compound; symmetry; system; functional; bulk modulus K [GPa]
rhombohedral Cd2Mg3Pt2; R-3m, #166; in the unit cell of Mg3Pt2In2; PET-OMat-S (machine-learned potential); 78